1. *Mo(NH2)Br → *MoBr + *NH2 on β-Mo2N(001) (Mo/N-terminated): rev-vdW-DF2 (remark: the program warned about an electronic state) length of the breaking Mo-N bond in the transition state 2.84 Å, abs(ν_imag) at the TS, rigid slab 168 cm⁻¹, net adsorbate charge at the transition state from Bader analysis -0.69 e, zero-point energy correction to the forward activation energy -0.03 eV